Compound & System & Theory & Remark & Result \\
\hline
bcc Mo symmetric tilt Σ9 (221)/[1-10] GB with La solute & A = 0.89 nm² per solute & DFT (PBEsol) & the same calculation in r2SCAN missed its lab check & segregation energy at the most stable site, relative to a substitutional site in bulk Mo (negative = favorable segregation) -3.03 eV \\
Au at the Mo(110)/TiN(001) coincidence interface & solute coverage 1 atom per 0.84 nm², 12:10 coincidence cell, 26.2° rotation, TiN strained -1.9% and -4.1% & RPBE & not checked against measurements; an idealized interface, with no sites tried inside the TiN & segregation energy at the most stable site, relative to a substitutional site in bulk Mo (negative = favorable segregation) -1.13 eV \\
Mn at the CSL interface of Mo(110) with two graphene layers & solute at the most open Mo position (substitutional), 1.12 nm² per solute, 16:22 matched surface cells, 6.2° in-plane twist, -0.1% and -2.6% strain on graphene & r2SCAN+rVV10 & not checked against measurements; an idealized interface, with no sites tried inside the graphene & solute segregation energy, referenced to a substitutional site in bulk Mo (negative values favour segregation) -0.61 eV \\